First-principles data

Calculations on the gas-phase dissociative ionization e⁻ + RhMeCl2 → RhMeCl⁺ + Cl + 2 e⁻ with PBE0-D3(BJ)//ωB97X-D3(BJ) (remark: not checked against measurements; a ground state's spin is unsure) yield a thermochemical threshold energy at 0 K of 11.66 eV.
With r²SCAN+rVV10, we obtain for La/F co-substituted TiO<sub>2</sub> (α-PbO<sub>2</sub> type, 16 f.u., 1 La replacing Ti and 1 F replacing O) (most favorable arrangement found, P1 symmetry, no external stress) (remark: not checked against measurements; the α-PbO2-type cell is partly reconstructed; the α-PbO2-type cell's phonons weren't tested) a mean bond length of Ti of 1.937 Å, an effective coordination number of Ti of 5.4, a mean bond length of La of 2.341 Å and an effective coordination number of La of 6.3.
With r2SCAN meta-GGA, we obtain for an O atom (bonded to 2 In and 1 Zn; 3.16 Å from the defect) at an O vacancy (charge 0; the missing O was bonded to 4 In; nearest metals In at 1.7 Å, In at 1.9 Å, In at 2.4 Å, In at 2.7 Å and In at 3.6 Å) in a-In–Ga–Zn–O with cation ratio In:Ga:Zn = 2:1:1 (remark: such values missed their lab check; a learned potential made the glass) a quadrupole coupling C_Q of ¹⁷O of 5.10 MHz and a field-gradient asymmetry η of 0.27.
With ωB97M-V//ωB97X-D3(BJ), we obtain for the gas-phase ion-pair formation e⁻ + GeH3(NHMe) → GeH2(NHMe)⁺ + H⁻ + e⁻ (remark: not checked against measurements) a thermochemical threshold energy at 0 K of 9.19 eV.
With HSE06-D3(BJ)//r²SCAN+rVV10 with a CCSD(T) cluster correction, we obtain for the etch step (*O)3Si(OCH3) + HF(g) + H2O(g) → (*O)3SiF + CH3OH(g) + H2O(g) (HF replacing OCH3, with H2O as the proton's relay) on α-cristobalite SiO<sub>2</sub> cut along the (101) plane and hydroxylated to 4.9 Q³ Si–OH groups per nm² (cell area 1.63 nm²) (remark: r2SCAN+rVV10 missed its lab check on barriers) an activation barrier (from the adsorbed state) of 1.40 eV, a transition-state energy (relative to the separated reactants) of 0.14 eV, a reverse barrier (from the adsorbed products) of 1.29 eV and an overall barrier (largest rise from any state to a later one, desorption included) of 1.40 eV.
With RPBE//rev-vdW-DF2, we obtain for SiHI* dissociation to SiH* + I* on Si-terminated PtSi(011) (cell axes ordered b < a < c) an activation barrier from the adsorbed reactant of 0.22 eV.
With r²SCAN+rVV10, we obtain for a full inhibitor layer of pinacolborane (bound by HBpin → BC6H12O2* + ½ H2) on bare W(110) (1.48 nm² cell, 2.7 molecules per nm²) (remark: this form may be reached only by further steps) a work function of 2.51 eV.
Calculations on the aqueous cleavage of the Si-O bond of Si(OH)2-O in the ring Si(OH)2O(Si(OH)2O) (a cluster model of strained SiO2) by acid hydrolysis with H3O⁺ (plus 3 explicit H2O, etchant conc. 1 M, proceeding associatively) with r²SCAN-D4/SMD//B3LYP-D4 (remark: this method missed its lab check; probably too high, as the hydronium must stay beside the bond) yield a Gibbs energy of the reactant complex relative to the separated reactants (25 °C) of 25.9 kJ/mol, a Gibbs energy of the first transition state relative to the separated reactants (Si-O forms, 25 °C) of 35.6 kJ/mol, a Gibbs energy of the intermediate relative to the separated reactants (adduct, 25 °C) of 33.1 kJ/mol and a Gibbs energy of the product complex relative to the separated reactants (25 °C) of -61.0 kJ/mol.
Calculations on B on C's site at the Si core of the Frank partial of vacancy type in hexagonal SiC (P6<sub>3</sub>mc) (4H polytype, b = 1/4[0001], line direction ⟨11-20⟩, fault plane (0001), lowest-energy core found, one defect every 12.3 Å along the line) with r2SCAN meta-GGA yield a distance from B to its nearest atom (in the bulk, charge -1) of 1.91 Å and a Löwdin charge of B (in the bulk, charge -1) of -1.15 e.
As measured, Al3Ti (I4/mmm) has a formation enthalpy of -145.2 kJ/mol (from fcc Al and alpha-Ti). Calculations on D022 Al3Ti (I4/mmm) with RPBE//rev-vdW-DF2 yield a formation energy of -0.39 eV per atom.
With r²SCAN+rVV10, we obtain for N2O adsorbed on Ru(0001), with a full layer of H in fcc hollows (coverage 0.99 per nm², intact) a shortest nonbonded distance from adsorbate O to surface Ru of 3.60 Å, a largest change in N-O bond length on adsorption of 0.001 Å and a largest change in N-N bond length on adsorption of 0.000 Å.
With r²SCAN-D4//ωB97X-D3(BJ), we obtain for the gas-phase protolysis MoO2Cl2 + CH3CH(CH3)OH → MoO2(CH3CH(CH3)O)Cl + HCl (remark: the same calculation in ωB97M-V missed its lab check on activation energies) an activation enthalpy at 298 K (from separated reactants, singlet path) of 6.3 kJ/mol.